Computed values

1. stolzite (PbWO4), (001) surface plane: DFT (r2SCAN) surface energy 0.35 J/m²
2. BaLuGaSe4 in Pnma: an estimate of Ce³⁺'s light (r2SCAN+U ΔSCF and a learned potential's force constants) estimated Stokes shift of Ce³⁺ 0.20 eV, estimated width of each of Ce³⁺'s two emission bands at 300 K 173 meV
3. Ni5Pt10CuZn3Al in Pm, monoclinic: DFT (r2SCAN) theoretical band gap 0.00 eV
4. Ti3NbC4 in I4/mmm, tetragonal, (100) surface plane: DFT (r2SCAN) adsorption energy of H by r2SCAN -0.32 eV
5. Ir3Si in Cmcm, orthorhombic: DFT (r2SCAN) volume 14.6 Å³ per atom
6. LaPrF6 in P321, trigonal: r2SCAN+rVV10 energy of formation -4.52 eV per atom
7. Mn2Pd7I in I4/mmm, tetragonal: DFT (r2SCAN) volume 17.2 Å³ per atom
8. NaMnAs in P4/nmm, tetragonal: DFT (r2SCAN) bulk modulus 40 GPa
9. ScTi2N in Cmmm: DFT (r2SCAN) bulk modulus 126 GPa
10. Th2NiN in Cmcm, orthorhombic: DFT-LDA net moment 0.00 μB per atom
11. Bi2Se2S in R-3m, rhombohedral, (0001) surface plane: r2SCAN+rVV10 surface energy 0.15 J/m²
12. TaVMo4 in Cmmm, (131) surface: DFT (r2SCAN) work function 4.57 eV
13. CsLaIr4Ge2Si2 in P4/mmm, tetragonal, (001) surface plane, alternative termination: DFT (r2SCAN) surface energy 0.50 J/m²
14. Co16Al15B in P-1, triclinic: DFT (r2SCAN) net moment 0.00 μB per atom
15. SrLuGa3S7 in P31c, trigonal, (11-22) surface plane: r2SCAN+rVV10 surface energy 0.66 J/m²
16. Co2CrGe in Fm-3m, cubic: DFT (r2SCAN) density 8.75 g/cm³, energy above competing phases -3 meV/atom, cohesive energy 4.30 eV/atom, states at Fermi level 0.49 per eV per atom